Computed values

1. ordered Sc0.75Al0.25N (Pm-3m): RPBE wavenumber of the lowest-lying optical phonon at the Brillouin zone centre (negative if imaginary) -115.5 1/cm